Ge(111) surface with each topmost Ge atom bonded to one H atom, etch step (*Ge)SiHF2 + HF(g) + H2O(g) → *GeH + H2O(g) + SiHF3(g) (HF breaking the last Si-Ge back bond, with H2O as the proton's relay), periodic slab with a lateral area of 1.25 nm² / HSE06-D3(BJ)//r2SCAN+rVV10 with a ωB97M-V cluster correction (remark: r2SCAN+rVV10 missed its lab check on barriers; a lower path may exist; other bonds change too) / E_act (adsorbed reactants → TS): 1.19 eV / relative TS energy (separated reactants = 0): 0.47 eV / reverse activation barrier with respect to the adsorbed final state: 2.09 eV
Cu (Fm-3m), randomly placed Mo atoms on Cu sites, 12.0 per 100 lattice sites, begun with parallel moments / DFT-PBEsol (remark: relaxed without spin) / average magnitude of the atomic magnetic moments: 0.00 μB / maximum absolute atomic magnetic moment: 0.00 μB
monoclinic HfO2, lutetium-for-hafnium substitution neighboring the oxygen vacancy (Lu_Hf–V_O), oxygen site having 3 hafnium neighbours, mean distance 2.08 Å, excess of spin-up over spin-down worth 1 μB at charge 0 and 0 μB at charge -1 / DFT (r2SCAN) (remark: such values missed their lab check) / relaxation energy in charge state 0, from the equilibrium geometry of charge state -1: 0.92 eV / S_HR in charge state 0, from the geometry of charge state -1: 29 / effective vibrational energy ħΩ of the charge 0 state along the 0/-1 configuration coordinate: 25 meV / relaxation energy in charge state -1, from the equilibrium geometry of charge state 0: 0.85 eV / S_HR in charge state -1, from the geometry of charge state 0: 27 / effective vibrational energy ħΩ of the charge -1 state along the 0/-1 configuration coordinate: 24 meV
fluorinated (010)-oriented beta-phase Ga2O3, fluorine areal density 11.6×10¹⁴ cm⁻², ligand transfer F* + PCl3 → Cl* + PFCl2, which hands Cl to a top Ga atom (originally bonded to 3 F and 2 O), lateral cell area of 1.37 nm² / ωB97M-V//r2SCAN+rVV10 (remark: r2SCAN+rVV10 missed its lab check on barriers; the surface is metastable, as it has a lower form) / E(TS) − E(adsorbed state): 0.71 eV / transition-state energy vs. reactants at infinite separation: -0.11 eV / reverse barrier height referenced to the adsorbed products: 1.09 eV
non-crystalline GeO2, one Ar atom, most stable site in a single supercell, center 2.97 Å from the nearest unperturbed host atom, shortest guest–host distance d(Ar–O) = 3.08 Å / r2SCAN on r2SCAN+rVV10 geometries (remark: not checked against measurements; a learned potential made the glass) / energy of solution from the gas phase (negative if energetically favourable): -0.02 eV
pristine Co(0001), ordered monolayer of the carboxylic acid C12H22O2 (R-COOH → RCOO* + ½ H2, R = undec-10-enyl), 3.81 molecules/nm², 1 per cell / optB88-vdW on rev-vdW-DF2 geometries (remark: this kind of calculation missed its lab check; such changes were mostly too negative; noisy by about 0.05 eV) / ΔWF upon coating: -1.07 eV
2H-MoSe2, gadolinium-for-molybdenum substitution (Gd_Mo) / hybrid DFT (HSE06) (remark: a charge may not be stable; not checked against measurements; 4f levels left out) / (2-/3-) charge transition level above the VBM: 1.34 eV / (2-/3-) charge transition level below the CBM: 0.07 eV
bare Mo(110) surface, one impact of a neutral 25 eV Ar atom, impact along the surface normal, target point offset 0.1 Å from the highest Mo, initial lateral distances 0.10 Å to top Mo and 1.47 Å to subsurface Mo (2.1 Å deep), substrate temperature 0 K, depths referenced to the highest host atom, positive inward / r2SCAN molecular dynamics (remark: one trajectory, not a mean) / slab KE at t = 41.7 fs: 14.60 eV / slab KE at t = 53.7 fs: 9.70 eV / slab KE at t = 65.3 fs: 10.60 eV / slab KE at t = 76.8 fs: 8.35 eV / slab KE at t = 120.3 fs: 4.01 eV / slab KE at t = 330.8 fs: 4.73 eV
(Ga, Ta) co-doped SrZrO3 perovskite (1 Ga and 1 Ta on Zr sites per 8 f.u.), most stable configuration found, fully relaxed, P-1 symmetry, pseudocubic a ≤ b ≤ c / PBEsol on r2SCAN+rVV10 geometries (remark: not checked against measurements) / avg. Ta Born effective charge (BEC, aa component): 7.10 e / mean Born charge of tantalum in the b direction: 7.20 e / mean Born effective charge Z*_cc of Ta: 6.44 e / avg. Ga Born effective charge (BEC, aa component): 3.86 e / mean Born charge of gallium in the b direction: 3.90 e / mean Born effective charge Z*_cc of Ga: 4.14 e
bare (110)-oriented RuAl surface, ordered monolayer of the carboxylic acid C12H24O2 (R-COOH → RCOO* + ½ H2, R = undecyl), 3.99 molecules/nm², 1 per cell / rev-vdW-DF2 (remark: this kind of calculation missed its lab check; r2SCAN+rVV10's magnetism here may be an artefact; such changes were mostly too negative) / ΔWF upon coating: -1.03 eV
2H-MoTe2 (P63/mmc) with a substitutional Br_Te density of 5.4×10²⁰ cm⁻³ (2.08% of the Te sublattice), bulk layered, fixed cell of the undoped crystal (r2SCAN+rVV10), periodic neutral dopants, mirror-only m site, SOC excluded / TASK on r2SCAN+rVV10 geometries (remark: not checked against measurements; another form is close in energy, and other methods may prefer it) / spin-down (minority) shift on doping of the lowest branch of the split conduction band edge: -0.066 eV / minority-spin CB edge spectral weight in the lowest split component: 11 % / energy of the second-lowest minority-spin CBM-derived level relative to the undoped CBM: 0.000 eV / host CBM character of the second-lowest CBM-derived minority-spin level: 79 %
O2Zr (P42/nmc), tetragonal structure, [100] uniaxial tensile stress, remaining stresses relaxed to zero / DFT (r2SCAN) (remark: past the first instability in r2SCAN) / transverse strain perpendicular to the loading direction and to [010] at 32.5% tensile strain: 8.4 % / transverse strain perpendicular to the loading direction and to [010] at 35% tensile strain: 8.5 % / transverse strain perpendicular to the loading direction and to [010] at 37.5% tensile strain: 8.7 % / transverse strain perpendicular to the loading direction and to [010] at 40% tensile strain: 8.7 %
amorphous In-Ga-Zn oxide (In:Ga:Zn = 2:1:2), hydroxyl's O at an O vacancy holding two H (charge +2) / HSE06 ΔSCF on r2SCAN geometries (remark: a learned potential made the glass; without the cell's charged background, about 0.2 eV higher per unit of positive charge; some sites aren't minima in HSE06; some sites include a lasting rearrangement of the glass) / O 1s BE shift vs. the defect-free film's O mean (average of 7 sites): 1.51 eV / shift in O 1s core-electron binding energy (ΔCEBE) from the O average of the film without defects, minimum of 7 sites: 1.05 eV / highest O 1s core-level shift among 7 sites, relative to the mean O 1s binding energy of the defect-free film: 1.93 eV
W(110) with 0.9 F per nm² on its terrace, etch step *WO2F + *F → WO2F2(g) (the W is an adatom, and takes F from the terrace), 1.13 nm² cell / RPBE//r2SCAN+rVV10 (remark: not checked against measurements; a higher saddle may lie on the way; the saddle may be that of another motion) / activation barrier: 0.09 eV / reverse barrier height referenced to the adsorbed products: 0.12 eV / maximum energy climb along the path through desorption, from any state to a later one: 2.51 eV
amorphous oxide of Ga and Zn in the atomic ratio 1:1, O atom (bonded to 4 Zn; 3.37 Å from the defect) at an O vacancy holding one H (charge +1; as H on metal; the missing O was bonded to 1 Ga and 3 Zn; nearest metals Zn at 1.9 Å, Zn at 1.9 Å, Ga at 2.0 Å, Zn at 2.4 Å and Zn at 3.7 Å) / DFT (r2SCAN) (remark: such values missed their lab check; a learned potential made the glass) / ¹⁷O quadrupolar coupling constant C_Q: -2.61 MHz / EFG tensor asymmetry: 0.76
aqueous conversion of [Zn(C6H18N4)(H2O)2]²⁺ (distorted octahedral, singlet, ligand bound by 4 amine N) to [Zn(C6H18N4)]²⁺ (tetrahedral, singlet, ligand bound by 4 amine N), balanced by liquid water; ligand, in any protonation state: triethylenetetramine / PBE0-D3(BJ)/SMD//B3LYP-D4 with no outer waters (remark: not checked against measurements) / ΔG° at 25 °C: -4.1 kJ/mol
β-N4Si3 (P63/m), iridium-for-silicon substitution (Ir_Si), charge -2, spin 1/2, about C1 symmetry, nucleus: Ir with 5 N at 2.01 to 2.43 Å, part of the defect and with the most spin / hybrid DFT (HSE06) (remark: transition-metal guests' couplings missed their lab check; the ground state is unsure; the orbital term is left out, and may be large; the isotropic part lacks core polarization; in a test radical the isotropic part was over 25% off the all-electron value) / anisotropic ¹⁹³Ir hyperfine constant b (A∥ = a + 2b): 25.5 MHz
diffusion of the pair of substitutional Sb and a vacancy on Si sites along the Σ5 (310)[001] symmetric tilt grain boundary in fluorite NiSi2 / RPBE (remark: not checked against measurements; a lower path may exist) / energy barrier to migration along [001]: 1.61 eV / energy barrier to migration along [1-30]: 1.82 eV / lowest activation energy for migration along the boundary minus that in the bulk: 0.25 eV / migration barrier in the easiest direction minus the bulk's, plus the segregation energy: -0.47 eV
polar orthorhombic (Pca21) Hf0.5Zr0.5O2 with Ca on 3.12% of the cation sites and Ta on 6.25% of the cation sites, zero stress, one Zr15Hf14Ta2CaO64 special quasirandom structure (SQS) / r2SCAN+rVV10 / volume per cation site: 33.49 Å^3 / average anion off-centering along the polar direction, relative to the fluorite sites: 0.287 Å
amorphous 5:1:6 indium-gallium-zinc oxide, O atom (neighbours Zn at 2.01 Å (which has 4 O), Zn at 2.03 Å (5 O), Zn at 2.04 Å (3 O), Zn at 2.05 Å (5 O); 3.37 Å from the defect) at an O vacancy with one H 2.4 Å away (charge -1; as H on metal; the missing O was bonded to 1 In and 2 Zn; the metals nearest to the vacant site are Zn at 1.5 Å, Zn at 1.6 Å, In at 2.4 Å, Zn at 2.8 Å and Zn at 2.9 Å) / LAK ΔSCF on r2SCAN geometries (remark: not checked against measurements; a learned potential made the glass; it may ionize in a larger cell; metals trap two of the electrons, and in HSE06 such forms are almost never as stable as charge +1; without the cell's charged background, about 0.2 eV higher per unit of positive charge) / ΔE_B(O 1s) with respect to the pristine-film O average: -0.58 eV
wurtzite BeO, selenium-for-oxygen substitution (Se_O), atoms exchanged with reservoirs of the pure elements / hybrid DFT (HSE06) (remark: not checked against measurements) / defect formation energy E^f for a mid-gap Fermi level: 8.54 eV / stable charge state q at midgap E_F: 0.00 e / E_f(q = +4, E_F = E_VBM): 2.91 eV / E_f(q = +2, E_F = E_VBM): 4.53 eV / E_f(q = +1, E_F = E_VBM): 6.33 eV / E_f(q = 0, E_F = E_VBM): 8.54 eV
bond-breaking step that turns adsorbed SiFI3 into adsorbed SiFI2 plus iodine adatom on Co/Si-terminated CoSi2(110) / RPBE//rev-vdW-DF2 / saddle-point energy with respect to the gaseous reactant: 0.48 eV
hexagonal BN, boron-on-nitrogen antisite neighboring an oxygen-for-nitrogen substitution (B_N–O_N), at the measured lattice, charge 0, spin 1/2, about C1 symmetry, nucleus: B with 1 N at 1.42 Å, 1 O at 1.53 Å and 1 B at 1.55 Å, 1.55 Å from the atom with the most spin / r2SCAN on HSE06 geometries (remark: in a test radical the isotropic part was over 25% off the all-electron value) / isotropic hyperfine parameter a for ¹¹B: -4.32 MHz / ¹¹B anisotropic hyperfine constant b (A∥ = a + 2b): 9.88 MHz
MoH2Cp2 adsorbed on Si-terminated tetragonal MoSi2(112) precovered with 4.8 CH3 per nm², simulation cell of 1.65 nm² in the surface plane / optB88-vdW//rev-vdW-DF2 (remark: a rough estimate, and no saddle) / energy required to push the molecule through the adsorbed layer, relative to the gas: 0.10 eV
O vacancy with added F near the amorphous ZrO2/amorphous Al2O3 interface, within non-crystalline Al2O3, 0.9 Å from interface no. 1 / HISS (remark: one site in one model; includes a wider rearrangement of the stack; not checked against measurements) / detachment energy of fluorine as a free atom, with the charge state staying at +1: 7.29 eV / detachment energy of fluorine as a free atom, with the charge state staying at 0: 6.20 eV / E_bind of F (isolated-atom reference, positive = stable against loss of the atom), E_F at the amorphous ZrO2 CBM: 6.20 eV
gas-phase reaction Hf(CH3O)3Cp + SiH3NHSiH3 → Hf(N(SiH3)2)(CH3O)2Cp + CH3OH, second reactant: a molecular model of an imide bridge; surface modeled: silicon nitride / ωB97X-D3(BJ) / ΔS_rxn at 298 K and 1 bar: -24.5 J/(mol K)
Si0.5Ge0.5(100), dimers OH-terminated on Si and H-terminated on Ge, alternating sides along the row, band of the symmetric Mo-O stretch of O bonded to Mo (one mode per cell) at the reacting site after the step O-H* + MoO2Cl2 → O-MoO2Cl* + HCl, lateral cell size 1.2 nm² / rev-vdW-DF2 (remark: one random arrangement of the alloy; the product may have lower forms) / harmonic frequency: 955 cm-1
gas-phase dissociative electron attachment e⁻ + ZrCl3(dmae) → ZrCl2(dmae)⁻ + Cl, dmae: 2-dimethylaminoethoxo / PBE0-D3(BJ)//ωB97X-D3(BJ) (remark: not checked against measurements) / thermodynamic threshold (T = 0 K): 4.46 eV
gas-phase ion-pair formation e⁻ + TiH(vinyl)3 → Ti(vinyl)3⁺ + H⁻ + e⁻ / r2SCAN-D4//ωB97X-D3(BJ) (remark: not checked against measurements) / thermodynamic threshold (T = 0 K): 7.88 eV
free-standing 6-cation-layer (0001) slab of hexagonal P-3m1 La2O3, indexed on a 3.9 × 3.9 × 6.1 Å cell, 2×2 cell, bare, doped with 2 N for O and 1 O vacancy per 53 Å² cell, dopants in the second cation layer / r2SCAN+rVV10 (remark: not checked against measurements) / average number of cations bonded to N: 4 / mean distance from N to its bonded neighbours: 2.375 Å / mean QTAIM charge of N: -1.71 e / shortest N–N distance: 4.05 Å / minimum distance between N and the oxygen vacancy: 2.31 Å / mean bond-vector change far from the dopant atoms: 0.04 Å
Mg adatom at a close-packed Al(100) step / transition-state theory on r2SCAN+rVV10 (remark: this method missed its lab check on barriers) / terrace hopping rate per path at 25 °C: 230000 s⁻¹ / terrace hopping rate per path at 100 °C: 7.4e+06 s⁻¹ / terrace hopping rate per path at 250 °C: 3.9e+08 s⁻¹ / terrace hopping rate per path at 400 °C: 3.5e+09 s⁻¹
amorphous In-Ga-Zn oxide (In:Ga:Zn = 10:1:1), O atom (bonded to 4 In; 2.56 Å from the defect) at an O vacancy holding one H (charge -1; as H on metal; the missing O was bonded to 4 In; nearest metals In at 2.0 Å, In at 2.0 Å, In at 2.5 Å, In at 2.5 Å and Zn at 3.4 Å) / HSE06 on r2SCAN geometries (remark: such values missed their lab check; a learned potential made the glass; it may ionize in a larger cell; metals trap two of the electrons, and in HSE06 such forms are almost never as stable as charge +1) / ¹⁷O quadrupolar coupling constant C_Q: -2.14 MHz